HSE06 hybrid DFT gives a nearest-neighbor O_{N}–C_{Si} pair in beta-Si3N4 (No. 176) (charge 0, spin 1/2, on the N site with 3 Si at a mean 1.73 Å, about Cs symmetry, nucleus: N with 1 C at 1.46 Å and 2 Si at 1.76 to 1.78 Å, 1.46 Å from the atom with the most spin, mean of 2 alike) an isotropic hyperfine parameter A_iso of ¹⁴N of 5.28 MHz, an axial part b of the ¹⁴N hyperfine interaction (A∥ = a_iso + 2b) of 2.65 MHz, an integrated spin magnetization in the atom's Voronoi volume of 0.054 electrons, a net s-electron spin within the atom's projector augmented-wave sphere of 0.001 electrons and a net p-electron spin within the atom's projector augmented-wave sphere of 0.014 electrons.